WC predicts that Pt$_{7}$Ni (Fm$\bar{3}$m) ((001)-plane biaxial strain: +2%) has a theoretical band gap of 0.00 eV.
HSE predicts that InAlN2 (Pmm2) has a theoretical band gap of 2.02 eV. Experimentally, Al0.5In0.5N (alloy, wurtzite, P63mc) has an optical gap of 2.56 eV (film, sputtered on sapphire, degenerate n-type 10^20-10^21 cm-3, Burstein-Moss shifted).
vdW-DF3-opt2 gives Ca$_{2}$SeTe (P$\bar{6}$m2) a theoretical band gap of 2.07 eV.
vdW-DF3-opt2 gives ZrAuCl$_{6}$ (P$\bar{1}$) a theoretical band gap of 0.00 eV.
r2SCAN50 predicts that Mg$_{2}$HfO$_{4}$ (C2/m) ((100)-plane biaxial strain: -0.75%) has a theoretical band gap of 8.80 eV.
r²SCAN predicts that Ca$_{2}$HgNP (P4/mmm) has a theoretical band gap of 0.00 eV.
LDA (VWN) gives SrY$_{2}$F$_{8}$ (C2/m) (-1.5% [001] uniaxial strain) a theoretical band gap of 6.91 eV.
DD-RSH-CAM+SOC gives BePbN2 (I-42d) a theoretical band gap of 1.20 eV.
HSE gives Pb$_{2}$Ge$_{3}$C (Imm2) a theoretical band gap of 0.00 eV.
HSE gives H4NF (P63mc) (at 3 GPa) a theoretical band gap of 8.08 eV.
HISS gives Ti3C2N (I4/mmm) (on the lattice of Zr3C2N) a theoretical band gap of 0.00 eV.
r²SCAN gives ZrMn3CoCu (R3m) (remark: doubtful: it relaxed to a cell whose proportions differ from the given one's by over 8%) a theoretical band gap of 0.00 eV.